DFT results

Si(100)-(2×1), with one H on each dimer atom, reaction [C4H9O3P]H* + MoO2Cl2 → [C4H9O3P]MoO2Cl* + HCl at a full inhibitor layer of butylphosphonic acid (bound by BuPO3H2 + H* → PC4H10O3* + H2; 5.1 per nm²), 1.18 nm² cell, gas at 10 Pa by transition-state theory on optB88-vdW//r2SCAN+rVV10 (remark: not checked against measurements; a chelated product may be lower; from a constrained structure, not a true saddle; the products lie above the transition state; with estimated vibrations) -> log10 of the net rate per site in s⁻¹, ignoring competing reactions (250 °C) -12.1, log10 of the net rate per site in s⁻¹, ignoring competing reactions (400 °C) -9.1, log10 of the net rate per site in s⁻¹, ignoring competing reactions (550 °C) -7.1
amorphous Al2O3 with 7.2 OH per nm², reaction O-H* + AlMe2(OiPr) → O-AlMe(OiPr)* + CH4 (AlMe2(OiPr) = isopropoxodimethylaluminium) at a full inhibitor layer of acetic acid (bound by AcOH + OH* → C2H3O2* + H2O; 5.4 per nm²), less one molecule per cell,, 1.11 nm² cell, gas at 10 Pa by transition-state theory on ωB97M-V//r2SCAN+rVV10 (remark: not checked against measurements; one patch of a glass that a learned potential made; the reference layer relaxed to a lower form; the slab has a lower form; with estimated vibrations) -> log10 of the net rate per site in s⁻¹, ignoring competing reactions (150 °C) -4.9, log10 of the net rate per site in s⁻¹, ignoring competing reactions (250 °C) -2.3, log10 of the net rate per site in s⁻¹, ignoring competing reactions (350 °C) -2.5
pristine Cu(111), reaction HfCpCl3 → Hf(C5H5)Cl2* + Cl* (HfCpCl3 = trichloro(cyclopentadienyl)hafnium) at a full inhibitor layer of butanethiol (bound by BuSH → C4H9S* + ½ H2; 6.1 per nm²), 1.48 nm² supercell, gas pressure 10 Pa by transition-state theory on rev-vdW-DF2//r2SCAN+rVV10 (remark: not checked against measurements; a surface atom is drawn up, over an unknown barrier; from a constrained structure, not a true saddle; its electronic state is in doubt; the final products' energy is unknown; with estimated vibrations) -> log10 of the net rate per site in s⁻¹, ignoring competing reactions (150 °C) -42.1, log10 of the net rate per site in s⁻¹, ignoring competing reactions (250 °C) -34.3, log10 of the net rate per site in s⁻¹, ignoring competing reactions (350 °C) -29.0
bare W(110), reaction Hf(MeCp)2Me2 → Hf(MeCp)Me2* + MeCp* (Hf(MeCp)2Me2 = dimethylbis(methylcyclopentadienyl)hafnium), 1.13 nm² cell, gas at 10 Pa by transition-state theory on r2SCAN+rVV10 (remark: this method missed its lab check on sticking probabilities; a higher saddle may lie on the way; crowded by its periodic images; no saddle was found; other bonds change too; the adsorbed molecule has a nearly broken bond; the product can fall back, so it assumes a further step that takes 1 s; with estimated vibrations) -> log10 of the net rate per site in s⁻¹, ignoring competing reactions (150 °C) -4.3, log10 of the net rate per site in s⁻¹, ignoring competing reactions (250 °C) -3.4, log10 of the net rate per site in s⁻¹, ignoring competing reactions (350 °C) -2.8, log10 of the net rate per site in s⁻¹, ignoring competing reactions (450 °C) -2.4
a-Si3N4 slab terminated by NH2 (4.3 nm⁻²) and NH (4.3 nm⁻²), reaction N-H* + Ru(EtCp)2 → N-Ru(EtCp)* + EtCpH (Ru(EtCp)2 = bis(ethylcyclopentadienyl)ruthenium) at a full inhibitor layer of butylamine (bound by BuNH2 → C4H11N*; 1.7 per nm²), 1.16 nm² supercell, gas pressure 10 Pa by transition-state theory on rev-vdW-DF2//r2SCAN+rVV10 (remark: not checked against measurements; an unconfirmed saddle; its edge-sharing tetrahedra may be unusually reactive; one patch of a glass that a learned potential made; the slab has a lower form; with estimated vibrations) -> log10 of the net rate per site in s⁻¹, ignoring competing reactions (150 °C) -18.5, log10 of the net rate per site in s⁻¹, ignoring competing reactions (250 °C) -15.2, log10 of the net rate per site in s⁻¹, ignoring competing reactions (350 °C) -13.0
amorphous SiO2 with 4.1 OH per nm², reaction [C2H3O2]* + Ru(EtCp)(dmpd) → dmpd* + [C2H3O2]Ru(EtCp) (Ru(EtCp)(dmpd) = (2,4-dimethylpentadienyl)(ethylcyclopentadienyl)ruthenium) at a full inhibitor layer of acetic acid (bound by AcOH + OH* → C2H3O2* + H2O; 3.4 per nm²), less one molecule per cell,, 1.45 nm² cell, gas at 10 Pa by transition-state theory on rev-vdW-DF2//r2SCAN+rVV10 (remark: not checked against measurements; a higher saddle may lie on the way; from a constrained structure, not a true saddle; one patch of a glass that a learned potential made; the slab has a lower form; with estimated vibrations) -> log10 of the net rate per site in s⁻¹, ignoring competing reactions (150 °C) -44.8, log10 of the net rate per site in s⁻¹, ignoring competing reactions (250 °C) -36.5, log10 of the net rate per site in s⁻¹, ignoring competing reactions (350 °C) -30.9
amorphous HfO2 with 6.7×10¹⁴ OH/cm², reaction Ru(tmm)(CO)3 → Ru(tmm)(CO)2* + CO (Ru(tmm)(CO)3 = tricarbonyl(trimethylenemethane)ruthenium) at a full inhibitor layer of ethanol (bound by EtOH + OH* → C2H5O* + H2O; 5.9 per nm²), less one molecule per cell,, 1.19 nm² supercell, gas pressure 10 Pa by transition-state theory on rev-vdW-DF2//r2SCAN+rVV10 (remark: not checked against measurements; one patch of a glass that a learned potential made; with estimated vibrations) -> log10 of the net rate per site in s⁻¹, ignoring competing reactions (150 °C) -25.5, log10 of the net rate per site in s⁻¹, ignoring competing reactions (250 °C) -20.6, log10 of the net rate per site in s⁻¹, ignoring competing reactions (350 °C) -17.3
bare Ru(0001), reaction Hf(NEtMe)4 → Hf(NEtMe)3* + NEtMe* (Hf(NEtMe)4 = tetrakis(ethylmethylamido)hafnium) at a full inhibitor layer of trimethoxy(propyl)silane (bound by Si(nPr)(OMe)3 → SiC6H15O3* + ½ H2; 1.9 per nm²), 1.57 nm² cell, gas at 10 Pa by transition-state theory on rev-vdW-DF2//r2SCAN+rVV10 (remark: not checked against measurements; the inhibitors move aside, over an unknown barrier; with estimated vibrations) -> log10 of the net rate per site in s⁻¹, ignoring competing reactions (150 °C) -29.7, log10 of the net rate per site in s⁻¹, ignoring competing reactions (250 °C) -25.4, log10 of the net rate per site in s⁻¹, ignoring competing reactions (350 °C) -22.4